r2SCAN + Boltzmann transport with a constant mean free path predicts that D022 VNi<sub>3</sub> (r2SCAN-relaxed structure) (remark: not checked against measurements) has a [ρ(B) − ρ(0)]/ρ(0) (orbital, B ⊥ J, mean of three axes, Bλ = 100 T nm) of 0.21 %, a [ρ(B) − ρ(0)]/ρ(0) (orbital, B ⊥ J, mean of three axes, Bλ = 1000 T nm) of 12 %, an orbital Δρ/ρ (B ∥ I, three-axis average, Bℓ = 100 T nm) of 0.15 % and an orbital Δρ/ρ (B ∥ I, three-axis average, Bℓ = 1000 T nm) of 10 %.
r2SCAN meta-GGA predicts that an O atom (bonded to 2 Ga and 1 Zn; 2.94 Å from the defect) at interstitial H (charge -1; as H on metal; nearest metals Zn at 1.7 Å, Zn at 1.9 Å, Ga at 2.4 Å, Ga at 3.2 Å and Zn at 3.3 Å) in Ga-Zn-O in the amorphous phase (Ga:Zn at. ratio 1:1) (remark: such values missed their lab check; a learned potential made the glass; usually not the lowest form at this charge) has a ¹⁷O NMR quadrupolar coupling parameter C_Q of 4.85 MHz and a quadrupole asymmetry parameter η of 0.20.